optB88-vdW//r2SCAN+rVV10 predicts that Mo(C6H6)2 adsorbed on a full inhibitor layer of aniline (bound by aniline → C6H6N* + ½ H2; 2.7 per nm²), less one molecule per cell, on clean tungsten (110) surface (1.48 nm² of surface per supercell) (remark: not checked against measurements; a structure isn't fully relaxed) has a molecular ΔE<sub>ads</sub> (negative for binding) of -0.85 eV.

r2SCAN+rVV10 gives H2 adsorbed on amorphous TiO<sub>2</sub> (4.1 OH per nm²) with Mo(NtBu)2(NMe2)2 chemisorbed at a surface O-H site as O-Mo(NtBu)2(NMe2)* after loss of one dimethylamine molecule (1.46 nm² of surface per supercell) (remark: one patch of a glass that a learned potential made; the precursor's own reaction is doubtful) a d(H_ads–Mo_surf), shortest of 2.47 Å and a net molecular charge in the adsorbed state (Bader partitioning) of 0.01 e.